First-principles data

Q: What does transition-state theory on rev-vdW-DF2//r2SCAN+rVV10 give for the reaction Hf(NMe2)4 → HfC8H24N4(H)* (in which the surface's O-H bond parts, with what it took from the surface in brackets; Hf(NMe2)4 = tetrakis(dimethylamido)hafnium) at a full inhibitor layer of iodoethane (bound by EtI → C2H5* + I*; 1.7 per nm²) on amorphous HfO2 with 6.7 OH per nm² (1.19 nm² cell, gas at 10 Pa) (remark: not checked against measurements; crowded by its periodic images; from a constrained structure, not a true saddle; one patch of a glass that a learned potential made; other bonds change too; the product can fall back, so it assumes a further step that takes 1 s; with estimated vibrations)?
A: The log10 of the net rate per site in s⁻¹, ignoring competing reactions (150 °C) is -1.6, the log10 of the net rate per site in s⁻¹, ignoring competing reactions (250 °C) is -5.3 and the log10 of the net rate per site in s⁻¹, ignoring competing reactions (350 °C) is -7.7.

Q: What does r2SCAN+rVV10 give for initially bare Ir(111), after adsorbing 5.2 S per nm² (0.76 nm² cell) (remark: this method missed its lab check on level shifts)?
A: The work function is 5.15 eV and the change in work function from the unmodified surface is -0.50 eV.

Q: What does HSE06 + Boltzmann transport with a constant relaxation time give for ZrTi2H4 in Fd-3m, No. 227 (structure optimized with r2SCAN) (remark: the same calculation in r2SCAN missed its lab check on Hall coefficients for a constant mean free path; its Fermi surface is small, so slight doping could change this greatly; this method found a gap on its coarse mesh, which may be false)?
A: The ordinary weak-field Hall coefficient at 295 K (negative if electron-like) is -295 ×10⁻¹⁰ m³/C.

Q: What does PBEsol on HSE06 geometries give for a P_Si center in β-silicon nitride (charge 0, spin 1/2, about C1 symmetry, nucleus: P with 4 N at 1.67 to 1.81 Å, part of the defect and with the most spin) (remark: this charge is never the stable one)?
A: The net spin on the atom (in its Voronoi cell) is 0.348 electrons.

Q: What does optB88-vdW//rev-vdW-DF2 give for *MoF6 + *B → *MoF5 + *BF on Mo(111) (remark: this method puts whole depositions too far uphill)?
A: The reaction energy (each species adsorbed separately) is -2.06 eV.

Task: estimate the CCSD(T)//ωB97X-D3(BJ) result for the gas-phase dissociation SiFBrI2 → SiFI2 + Br (remark: not checked against measurements).
Answer: bond dissociation energy at 0 K 3.78 eV

Task: estimate the ωB97M-V//ωB97X-D3(BJ) result for the gas-phase dissociation GeCl3(OtBu)⁺ → GeCl3 + OtBu⁺ (rearranged) (remark: not checked against measurements; the ion is at best metastable).
Answer: dissociation energy at 0 K -0.17 eV

Task: estimate the CCSD(T)//ωB97X-D3(BJ) result for the dissociative attachment process e + WF5Cl → F⁻ + WF4Cl in the gas phase (remark: not checked against measurements; some of this molecule's thresholds have a large triples correction).
Answer: thermochemical threshold energy at 0 K 1.28 eV

Q: What does r2SCAN+rVV10 give for a free-standing (001) film of 3 cation layers cut from anatase (I41/amd) TiO2 (bare) (remark: not checked against measurements; the k-mesh can miss a band edge)?
A: The electron affinity (from the bulk band edge, mean of both faces) is 4.74 eV.

Task: estimate the transition-state theory on r2SCAN+rVV10 result for the reaction Si-H* + SiH3Cl → Si-SiH3* + HCl on H-terminated Si(100)-(2×1), one H per surface dimer atom (lateral cell area 1.18 nm², under 10 Pa of gas) (remark: this method missed its lab check on sticking probabilities; with estimated vibrations).
Answer: log10 of the prefactor of the reaction from the adsorbed state in s⁻¹ (250 °C) 12.8 and log10 of the rate constant of the reaction from the adsorbed state in s⁻¹ (250 °C) -4.4

Task: estimate the DFT (LDA) result for polar orthorhombic (Pca21) ZrO2 ((001) film at +2% biaxial strain, single domain, axis 1 the long one and 3 along the polarization as counted from fluorite) (remark: not checked against measurements).
Answer: elastic constant C11 315 GPa, elastic constant C22 372 GPa, elastic constant C33 338 GPa, elastic constant C23 114 GPa, elastic constant C13 95 GPa and elastic constant C12 108 GPa

Task: estimate the ωB97M-V with measured sublimation enthalpies result for the reaction RhCp(CO)2(g) + 12 H2O(g) → Rh(s) + 7 CO2(g) + 29/2 H2(g) (remark: this method missed its lab check).
Answer: reaction enthalpy at 298 K 3.04 eV